Simulation summary

According to PBE+D3(BJ), tetragonal Sr2CuO4 (I4/mmm, #139) (remark: doubtful) has a density of states within about 0.2 eV of the Fermi level of 0.426 states/eV per atom.
According to PBEsol, the (100) surface of Ti3MoN2 (Imm2) (6.2 Å film) has a density of states within about 0.2 eV of the Fermi level of 0.786 states/eV per atom.
At the PBE level, an orthorhombic Ti3Sn(001) slab (9.4 Å slab) shows a density of states within about 0.2 eV of the Fermi level of 1.372 states/eV per atom.
According to WC, bismuth-I (remark: doubtful) has a density of states within about 0.2 eV of the Fermi level of 0.081 states/eV per atom.
According to PBE, a 4H hexagonal silver(10-10) slab (5.1 Å slab) (remark: doubtful) has a density of states within about 0.2 eV of the Fermi level of 0.317 states/eV per atom.
At the WC level, a tetragonal MnSnGe(100) slab (P4/nmm, #129) (4.3 Å slab) (remark: not the ground state) shows a density of states within about 0.2 eV of the Fermi level of 0.610 states/eV per atom, a spin polarisation near the Fermi level of -17.02 % and a largest spin moment on one atom of 3.785 μB.
At the WC level, a thin (110)-oriented layer of Fe (iron) (t ≈ 8 Å, outermost Fe atoms replaced with Ni) shows a density of states within about 0.2 eV of the Fermi level of 0.999 states/eV per atom, a spin polarisation near the Fermi level of -55.36 % and a largest spin moment on one atom of 2.574 μB.
According to PBE, a CrB-type calcium monosilicide(001) slab (9.7 Å slab) (remark: doubtful) has a density of states within about 0.2 eV of the Fermi level of 0.246 states/eV per atom.
According to optB86b-vdW, an orthorhombic TiWGe2Si2(110) slab (F222, #22) (8.2 Å slab) has a density of states within about 0.2 eV of the Fermi level of 0.599 states/eV per atom.
According to LDA, an orthorhombic ordered FeSe0.5Te0.5(100) slab (Pmmn, #59) (7.8 Å slab) has a density of states within about 0.2 eV of the Fermi level of 1.063 states/eV per atom, a spin polarisation near the Fermi level of -30.97 % and a largest spin moment on one atom of 1.091 μB.
At the PBEsol level, a β-mercury(001) slab (13.3 Å slab) shows a density of states within about 0.2 eV of the Fermi level of 0.244 states/eV per atom.
At the PBEsol+D3(BJ) level, a trigonal Si2CGe(11-20) slab (P3m1, #156) (8.7 Å slab) (remark: doubtful) shows a density of states within about 0.2 eV of the Fermi level of 0.141 states/eV per atom.
According to PBEsol, the (001) face of cubic GeSb (germanium antimonide) (Fm-3m, #225) (14.3 Å slab) has a density of states within about 0.2 eV of the Fermi level of 0.456 states/eV per atom.
At the PBEsol level, orthorhombic ordered W0.5Mo0.5O2 (Cmmm, #65) shows a density of states within about 0.2 eV of the Fermi level of 0.286 states/eV per atom.
According to r2SCAN, an orthorhombic ordered W0.5Mo0.5Si2(100) slab (Cmmm, #65) (6.8 Å slab) has a density of states within about 0.2 eV of the Fermi level of 0.567 states/eV per atom.
At the revPBE level, the (110) surface of Ti2VC2N (I4mm) (6.3 Å film) shows a density of states within about 0.2 eV of the Fermi level of 0.337 states/eV per atom.